We ran RPBE on the (0001) surface of LiMgGa4 [P-3m1] (remark: relaxed again to a volume 9% larger than its try's) and found that its adsorption energy of H by RPBE is 0.19 eV.

When the (301) surface plane of Fe5Ni4 [I4/mmm] is calculated with RPBE, the adsorption energy of H by RPBE is -0.49 eV, the adsorption energy of N by RPBE is -0.52 eV and the adsorption energy of H less that of N by RPBE is 0.03 eV.

When the (103) surface plane of Fe2Ir [P4/mmm] (slab: large) is calculated with RPBE, the adsorption energy of H by RPBE is -0.52 eV, the adsorption energy of CH3 by RPBE is 0.61 eV and the adsorption energy of H less that of CH3 by RPBE is -1.14 eV.

When Nd4Bi3Te [I4/mmm] is calculated with RPBE, the adsorption energy of H by RPBE is 0.55 eV, the adsorption energy of OH by RPBE is -0.79 eV and the adsorption energy of H less that of OH by RPBE is 1.34 eV.

When the (0001) surface plane of ZnHfO3 [R-3] is calculated with RPBE, the adsorption energy of H by RPBE is 1.14 eV.

When the (110) surface of Heusler Ni2MnSn [Fm-3m] is calculated with RPBE, the adsorption energy of H by RPBE is -0.451 eV.

We ran RPBE on the (001) surface plane of TaPd [P4/nmm] and found that its adsorption energy of H by RPBE is -0.11 eV, its adsorption energy of CO by RPBE is -0.66 eV and its adsorption energy of H less that of CO by RPBE is 0.55 eV.

We ran RPBE on the (001) surface of YAgTe2 [P-421m] and found that its adsorption energy of H by RPBE is 1.24 eV.

When the (001) surface plane of CuGa3As2Te2 [P-4m2] is calculated with RPBE (remark: relaxed again to a volume 9% larger than its try's), the adsorption energy of H by RPBE is 1.21 eV.

When the (111) surface plane of Cu7Au [Fm-3m] is calculated with RPBE, the adsorption energy of H by RPBE is -0.20 eV, the adsorption energy of OH by RPBE is 0.26 eV and the adsorption energy of H less that of OH by RPBE is -0.47 eV.

When the (001) surface of Lu2Ni2Zn [Immm] is calculated with RPBE, the adsorption energy of H by RPBE is -0.31 eV.

We ran RPBE on the (10-11) surface of BaMg2Bi2 [P-3m1] and found that its adsorption energy of H by RPBE is 1.02 eV.